Calculations on MnTi2O4(110) (I4_1/a) (outermost layer Mn, subsurface O, from the bulk band edges) with r²SCAN+U yield an ionization energy of 4.09 eV. With DFT-r2SCAN, we obtain for Cs2WO4(101) (Pnma) (outermost layer O, subsurface O, from the bulk band edges) an ionization energy of 7.02 eV. With r²SCAN+rVV10, we obtain for ordered Cd0.5Zn0.5Te(30-1) (Cm) (outermost layer CdZnTe2, subsurface CdZnTe2, from the bulk band edges) an ionization energy of 5.44 eV. With DFT-HSE06, we obtain for Ba(OH)2·H2O(120) (Pmc2_1) (outermost layer H, subsurface half a plane of O2H2, half a plane of O2H2, O, Ba, H and H, from the bulk band edges) an ionization energy of 6.47 eV. With r²SCAN+U, we obtain for Sr3Ni2O6(10-11) (R-3c) (outermost layer half a plane of Ni, subsurface O, from the bulk band edges) an ionization energy of 5.05 eV. Calculations on the (010) surface of In4AsP3 (Amm2) (ending in In2AsP over In2P2, from the bulk band edges) with r²SCAN+rVV10 yield an ionization energy of 5.29 eV. Calculations on BiSb3Te6(0001) (R3m) (outermost layer Te, subsurface Sb, Te, Sb, Te, Te and Bi, from the bulk band edges) with r²SCAN+rVV10 yield an ionization energy of 4.83 eV. With DFT-r2SCAN, we obtain for the (110) surface of Ba3CaSn2 (Ibam) (ending in Sn over Ba, from the bulk band edges) an ionization energy of 2.77 eV.